{"compound": "Hf1 Li1 Rh1 Sn1", "space_group": "F-43m", "method": "r2SCAN", "energy above hull [meV/atom]": 0.0, "cohesive energy [eV/atom]": 4.93, "density [g/cm³]": 10.28, "formation energy with spin-orbit coupling [eV/atom]": -0.772}